- 1T-NbTe2 (P-3m1), -1.5% uniaxial strain along [1-100], other dimensions held: rVV10 min. optical phonon freq. at Γ (imag. as negative) 103.7 1/cm
- BaCu2Si2N (I4/mmm): PBEsol min. optical phonon freq. at Γ (imag. as negative) 100.1 1/cm
- Zr₂Ag₃Ge (Pmm2): HSE06 min. optical phonon freq. at Γ (imag. as negative) 46.16 1/cm
- Ba₂CuAgN (P4/mmm): SevenNet-0 (machine-learned potential) min. optical phonon freq. at Γ (imag. as negative) 45.82 1/cm
- tetragonal barium lead oxide (I4/mcm), (100)-plane biaxial strain: +1%: PBEsol min. optical phonon freq. at Γ (imag. as negative) -62.23 1/cm
- LaSr₂Ca₃ (P4/mmm): PET-MAD-S 1.6 (machine-learned potential) min. optical phonon freq. at Γ (imag. as negative) 43.99 1/cm
- K2MgHfTe4 (I-42m): PBEsol min. optical phonon freq. at Γ (imag. as negative) 53.10 1/cm, average high-frequency dielectric constant 6.508, n_∞ (orientational average) 2.551
- Hf₂ZrS₂Se₄ (C2/m), (001)-plane biaxial strain: -2%: rVV10 min. optical phonon freq. at Γ (imag. as negative) 40.86 1/cm